| Crystal | Symmetry | Case | Theory | Remark | Result | experiment |
|---|---|---|---|---|---|---|
| monoclinic GeSi₅V₂W | No. 5 | - | r2SCAN | - | mean density of states in a window of roughly ±0.4 eV centred on EF 0.389 states/eV per atom; mixing enthalpy with respect to C222 V₂WSi₆ and C222 V₂WGe₆ 20.78 meV/atom | - |
| triclinic Ca₃RhSr | No. 2 | - | MACE-MPA-0 (machine-learned potential) | - | VRH shear modulus G 10.52 GPa; Hill-averaged Young's modulus 27.25 GPa; Poisson's ratio (Voigt–Reuss–Hill average) 0.295; aggregate compressional wave velocity VP 3.556 km s⁻¹; shear sound speed (polycrystalline) 1.917 km s⁻¹; ΘD (elastic) 192.9 K | - |
| orthorhombic Cl₃K₂Rb | No. 71 | - | PET-OMAD-S (machine-learned potential) | - | mean atomic volume 32 Å^3/atom | - |
| tetragonal AuPtSn₄ | No. 123 | (101) facet, film thickness 11.4 Å | r2SCAN | doubtful | mean density of states in a window of roughly ±0.2 eV centred on EF 0.433 states/eV per atom | - |
| tetragonal CuMg₆Zn | No. 139 | (100) facet, film thickness 11.0 Å | PBEsol | - | work function Φ 3.9 eV | - |
| tetragonal AlAsB₂P₂ | No. 119 | (100) facet, film thickness 6.9 Å | HSE12 | - | computed minimum direct band gap 1.594 eV | - |
| tetragonal BrSbSr₂ | No. 141 | - | r2SCAN | - | mean atomic volume 37 Å^3/atom | - |
| MgCu2P2O8 | P1 | neutral P interstitial, 26-atom cell, from the pure elements | GAM | doubtful: it includes the strain energy of another functional's geometry | E_f 2.3 eV | - |
| PbO | P212121 | - | HSE06 | - | computed maximum gap around the Fermi energy 2.918 eV; computed gap between the highest occupied and lowest unoccupied levels 2.918 eV | PbO (α-PbO litharge, tetragonal, P4/nmm): band gap 1.92 eV |
| rhombohedral CoNi₃ | No. 166 | (101̄0) facet, film thickness 5.6 Å | PET-OMat-S (machine-learned potential) | - | surface formation energy 2.4 J m⁻² | - |
| trigonal ordered WSe₁.₂₅Te₀.₇₅ | No. 156 | - | rev-vdW-DF2 | - | VRH shear modulus G 35.71 GPa; Hill-averaged Young's modulus 85.37 GPa; elastic stiffness c11 168.7 GPa; elastic stiffness c12 31.40 GPa; elastic stiffness c13 11.55 GPa | - |
| monoclinic As₂BaMnO₈ | No. 12 | (100) facet, film thickness 4.0 Å | SevenNet-0 (machine-learned potential) | not the ground state | surface formation energy 1.2 J m⁻² | - |
| tetragonal Sc₄Y | No. 87 | (110) facet, film thickness 20.7 Å | HSE06 | - | work function Φ 3.1 eV | - |
| tetragonal Nb₆RhW | No. 139 | - | PET-OMAD-S (machine-learned potential) | - | bulk modulus B0 179 GPa | - |
| orthorhombic O₃SnSr | No. 74 | substitutional vanadium impurity at the tin site, 1 out of 6 | r2SCAN+rVV10 | doubtful: it includes the strain energy of another functional's geometry | ΔE_sub -2.2 eV | - |
| trigonal CaO₃Sr₂ | No. 164 | substitutional barium impurity at the strontium site, 1 out of 8 | PBEsol | - | ΔE_sub 0.8 eV | - |